Calculated properties

Within r²SCAN+rVV10 on r²SCAN geometries, an extra Ni atom in amorphous AlN (mean over cells' lowest sites) (remark: not checked against measurements; a learned potential made the glass; charge or spin leaves the guest in some cells) is found to have a transition level above valence band (0/-1) of 2.34 eV.
Within DFT-HSE06, an O vacancy in the interfacial region of orthorhombic Hf0.5Zr0.5O2(100) on amorphous SiO2 (5.7 Å from interface 1 on the amorphous SiO2 side) (remark: one site in one model; a metastable level; includes a wider rearrangement of the stack; this method missed its lab check) is found to have a transition level above valence band of orthorhombic Hf0.5Zr0.5O2 (+2/+1) of 3.38 eV and a transition level above valence band of orthorhombic Hf0.5Zr0.5O2 (+1/0) of 3.00 eV.
the intermediate in the aqueous cleavage of the Si-C bond of Si(OH)3-CH2F (a cluster model of a low-k film, as made or after a plasma) by HF2⁻ (3 further explicit waters, etchant at 1 mol/L, associative path; at this point: adduct) was studied in B3LYP-D4/C-PCM, where its Si-C distance (bond to the leaving group) equals 1.907 Å, its Si-F distance (new bond) equals 1.773 Å and its angle between the new bond and the bond to the leaving group equals 85 degrees.
the gas-phase reaction Mo(CO)5(NCMe) → Mo(CO)4(NCMe) + CO (NCMe: acetonitrile) was studied in a collision-limit estimate on PBE0-D3(BJ) (remark: not checked against measurements), where its log10 of an upper bound on the high-pressure rate constant in s⁻¹ (200 °C) equals 0.7, its log10 of an upper bound on the high-pressure rate constant in s⁻¹ (300 °C) equals 3.8 and its log10 of an upper bound on the high-pressure rate constant in s⁻¹ (400 °C) equals 6.0.
A Zn atom (bonded to 4 O and 1 H; to 5 O without the defect; 1.97 Å from the defect) at an O vacancy holding one H (charge +1; as H on metal; the missing O was bonded to 1 In and 3 Zn; nearest metals Zn at 1.7 Å, In at 1.9 Å, Zn at 2.2 Å, Zn at 2.7 Å and In at 3.3 Å) in amorphous InZnO_x (In/Zn = 1/2) was studied in DFT-r2SCAN (remark: not checked against measurements; a learned potential made the glass; without the cell's charged background, about 0.2 eV higher per unit of positive charge; with the core hole its sign may differ), where its initial-state Zn 1s binding-energy shift (relative to its element's mean in the defect-free film) equals 0.53 eV and its initial-state Zn 1s binding-energy shift (relative to the same atom without the defect) equals 0.38 eV.
Within LAK on r²SCAN geometries, a Ga atom (bonded to 6 O; 3.56 Å from the defect) at interstitial H (charge -1; as H on metal; nearest metals Zn at 1.7 Å, Ga at 1.7 Å, Zn at 2.5 Å, Ga at 2.9 Å and Ga at 3.1 Å) in amorphous GaZnO_x (Ga/Zn = 5/1) (remark: such values missed their lab check; a learned potential made the glass; usually not the lowest form at this charge) is found to have a quadrupole coupling C_Q of ⁷¹Ga of 21.4 MHz.
Within DFT-PBEsol, rock-salt AlN co-doped with 12.5 at.% Li and 12.5 at.% Ta (cation basis) (fully relaxed, single Al36Li6Ta6N48 SQS) (remark: not checked against measurements) is found to have a lattice constant a of 4.121 Å.
Within PBEsol on HSE06 geometries, the (Zn_{Al}–F_{O}) defect complex in sapphire (Al2O3) (charge -1, spin 1/2, about C1 symmetry, nucleus: F with 2 Al at 1.75 to 2.10 Å and 1 Zn at 2.06 Å, part of the defect, 2.06 Å from the atom with the most spin) (remark: this charge is never the stable one; in a test radical the isotropic part was over 25% off the all-electron value) is found to have an isotropic ¹⁹F hyperfine coupling a of 1735 MHz and an axial ¹⁹F hyperfine coupling b (A∥ = a + 2b) of 138 MHz.
the reaction Ru(acac)2(CO)2* + O* → Ru(acac)(CO)2* + CH3C(O)2CHC(CH3)O* on Ru(0001) precovered with 7.5 O per nm² (1.59 nm² cell, acac: acetylacetonate) was studied in optB88-vdW//rev-vdW-DF2 (remark: the same calculation in rev-vdW-DF2 missed its lab check on clean surfaces' barriers; the barrier may be too low, as DFT didn't follow the whole path; DFT didn't follow the whole path), where its activation barrier from the separately adsorbed reactants equals 2.30 eV.
interfacial Pd in the Ru(0001)/Ti-TiN(111) coincidence interface (Ti-terminated TiN) (1.01 nm² of interface per solute atom, surface cell ratio 16:13, relative rotation 13.9°, residual TiN strain 0.3% / 0.3%) was studied in DFT-r2SCAN (remark: this method missed its lab check; an idealized interface, with no sites tried inside the TiN; the conductor would break within itself first), where its Rice-Wang change in the work of separation per solute atom (negative if embrittling) (solute on the TiN fracture surface) equals -0.70 eV and its change in the work of separation per area (solute on the TiN fracture surface) equals -0.11 J/m².
Within r²SCAN-D4/SMD//B3LYP-D4, the silicon nitride wet-etch step in which aqueous HF with H3PO4 breaks the Si-N bond of the model cluster Si(OH)3-NHSi(OH)3 (associative route in 1 M pre-associated etchant with 3 extra explicit solvent waters) (remark: this method missed its lab check; the change with temperature is unreliable; rough, as its top isn't a saddle; ωB97M-V's Si-N barriers are far below those from measured etch rates) is found to have a log10 of the Eyring rate per bond in s⁻¹ (80 °C, 1 mol/L of preassociated etchant) of 9.0 and a log10 of the Eyring rate per bond in s⁻¹ (160 °C, 1 mol/L of preassociated etchant) of 7.5.
Within rev-vdW-DF2//r²SCAN+rVV10, the reaction N-SiH2(NEt2)* + NH2 → N-SiH2(NEtCHMe)* + NH3 (hydrogen abstraction by a radical; following N-H* + SiH2(NEt2)2 → N-SiH2(NEt2)* + HNEt2; the grafted Si is bonded to one NH of the surface) on NH2/NH-terminated β-Si3N4(0001) (6.0 and 6.0 nm⁻², respectively) (1.50 nm² supercell) (remark: not checked against measurements; no other adsorption site was searched) is found to have an adsorption energy before reaction (negative if bound) of -0.23 eV.
Within ωB97X-D3(BJ), the gas-phase ligand-exchange reaction GeH2Cl2 + BH3 → GeH3Cl + BH2Cl is found to have an activation entropy at 298 K and 1 bar (from separated reactants, singlet path) of -140.0 J/(mol K) and a zero-point contribution to the activation enthalpy (from separated reactants, singlet path) of 12.1 kJ/mol.
Within DFT-HSE06, As_{Mg} in MgZn7Se8 (F-43m, cubic) (chemically ordered alloy) (remark: the host's gap may be too narrow) is found to have a transition level above valence band (+2/+1) of 0.33 eV, a transition level below conduction band (+2/+1) of 2.16 eV, a transition level above valence band (+1/0) of 1.87 eV, a transition level below conduction band (+1/0) of 0.62 eV, a transition level above valence band (0/-1) of 2.28 eV and a transition level below conduction band (0/-1) of 0.22 eV.
Within DFT-r2SCAN, interstitial Zn in amorphous Ta50N32O18 (initially placed in the largest voids and relaxed, averaged over sites) (remark: this method missed its lab check; a learned potential made the glass; the glass settled further at some sites; single hops understate the barrier to diffusion) is found to have a barrier of the easiest single hop of 1.04 eV and a solution energy at the easiest hop's saddle (against bulk Zn) of 1.90 eV.
the aqueous cleavage of the Si-O bond of SiF-O at a corner of the prism Si6O9, on the edge between its two triangles, whose other corners bear H (a cluster model of SiO2) by F⁻ (3 additional explicit water molecules, 1 M etchant, associative pathway, not the lowest path found) was studied in PBE0-D3(BJ)/SMD//B3LYP-D4 (remark: this method missed its lab check), where its Gibbs energy barrier at 25 °C (largest rise from the reactants or any minimum reached first) equals 61.8 kJ/mol.
Within DFT (LDA), polar orthorhombic ZrO2 (space group Pca2_1) with 3.12% of the cations replaced by Ge and 3.12% by Ti (fully relaxed at zero stress, one Zr30GeTiO64 special quasirandom structure, uniform switching path that exchanges the polar and spacer layers) (remark: the same calculation in r2SCAN+rVV10 missed its lab check; real films switch at far lower fields) is found to have an intrinsic coercive field from the path's steepest slope (forward) of 7.6 MV/cm and an intrinsic coercive field from the path's steepest slope (backward) of 8.4 MV/cm.
Within DFT-PBEsol, a periodic stack of TiO2 and HfO2 (101) layers sharing one rutile lattice (1/3 cation-layer stacking, stress-free Pc structure, axes of the ideal rutile cell) (remark: not checked against measurements; the cell is polar, so this may be a frozen ferroelectric's response; undoped rutile TiO2 comes out much too soft) is found to have an ionic polarization from formal charges of 8.8 μC/cm².
Within HSE06 on r²SCAN geometries, an O atom (bonded to 1 In, 1 Ga and 2 Zn; 2.86 Å from the defect) at interstitial H (charge -1; as H on metal; nearest metals In at 1.8 Å, Ga at 1.9 Å, Zn at 2.5 Å, Zn at 3.2 Å and In at 3.3 Å) in amorphous oxide with a metal composition of In:Ga:Zn = 2:1:3 (remark: such values missed their lab check; a learned potential made the glass; usually not the lowest form at this charge; includes a lasting rearrangement of the glass) is found to have a quadrupole coupling C_Q of ¹⁷O of -2.50 MHz.
Within B3LYP-D4/C-PCM with no outer waters, the [TiF4(OH)(H2O)]²⁻ dianion in the aqueous phase (S = 1/2 state in an octahedral environment) is found to have a shortest bond length from Ti to F of 1.930 Å, a longest bond length from Ti to F of 2.016 Å, a bond length from Ti to hydroxide of 1.991 Å and a bond length from Ti to water of 2.385 Å.
The etch step *NH + HI(g) → I (on 1 Ga) + *NH-H (HI splitting its H-I bond) on GaN(10-10) surface with one terminal Ga-F bond per top-layer Ga and one terminal N-H bond per top-layer N (0.99 nm² surface cell) was studied in HSE06-D3(BJ)//r²SCAN+rVV10 (remark: not checked against measurements), where its activation barrier (from the adsorbed state) equals 2.07 eV, its transition-state energy (relative to the separated reactants) equals 1.52 eV, its reverse barrier equals 0.72 eV and its overall barrier (largest rise from any state to a later one) equals 2.07 eV.
Fe_{i} in monoclinic ZrO2 (within the relaxation time approximation at 300 K, 1 × 10^20 defects per cm^3, each with charge +3 and 3 unpaired electrons, no scattering by free carriers) was studied in HSE06 (partly with r²SCAN force constants) + T-matrix and Boltzmann transport (remark: the same calculation in r2SCAN missed its lab check on dopants that give free carriers; the defect's scattering is probably a little low; leaves out scattering by the defect's spin or reorientation; the host's anharmonic force constants fit less well than usual), where its phonon frequency (below which 50% of the heat is carried) equals 2.7 THz and its phonon mean free path (below which 50% of the heat is carried) equals 25 nm.
One H2 molecule in amorphous-phase ZrSiO4 (at one cell's bottleneck, in a ring of 5 Zr, 2 Si and 7 O atoms, centred 1.37 Å from the nearest atom of the undisturbed glass, closest contact H to O 1.92 Å, at the transition state) was studied in r²SCAN+rVV10 (remark: a learned potential made the glass; bonds of the glass change), where its Bader charge of the molecule equals 0.00 e, its bond length in the molecule equals 0.755 Å, its largest displacement of an atom of the glass equals 0.92 Å and its strain energy of the glass equals 0.55 eV.
wet-chemical oxidation of the Si-Si bond in the SiGe model cluster SiF3-Si(SiH3)2GeH3 by aqueous peracetic acid (explicit solvation by 3 extra waters, 1 molar etchant, oxidation in more than one elementary step) was studied in ωB97M-V/SMD//B3LYP-D4 (remark: this method missed its lab check; the change with temperature is unreliable), where its Gibbs energy barrier at 80 °C (largest rise from the reactants or any minimum reached first) equals 53.8 kJ/mol and its log10 of the Eyring rate per bond in s⁻¹ (80 °C, 1 mol/L of etchant) equals 4.9.